Computed values

Formula  Space group  Functional  Result
TlIrS2  No. 166  PBEsol  mean atomic volume 19.8 Å3/atom
Sc2InN3  P-3m1  PBEsol  single-crystal elastic constant C33 384.6 GPa; single-crystal elastic constant C44 102.4 GPa; ν_H 0.244; longitudinal acoustic velocity (polycrystalline average) 7.928 km/s; polycrystalline transverse sound velocity 4.612 km/s; θ_D^el 671.9 K